r2SCAN+rVV10 predicts that the reaction TiBr4 → TiBr3* + Br* at a full inhibitor layer of butanethiol (bound by BuSH → C4H9S* + ½ H2; 5.6 per nm²), less one molecule per cell, on bare TiN(100) (1.78 nm² cell) (remark: an unconfirmed saddle; the inhibitors move aside, over an unknown barrier; the reference layer relaxed to a lower form) has a transition-state Ti-Br distance of the reacting pairs, shorter of the two of 3.24 Å, a longer forming-or-breaking Ti-Br distance at the TS of 3.49 Å and a reacting Ti···N separation at the transition state of 2.27 Å.